First-principles data

1. Bi₃SbS₂Te₄ [#8], (010) face, 6.3 Å thick film: PBE+D4 electron affinity 4.26 eV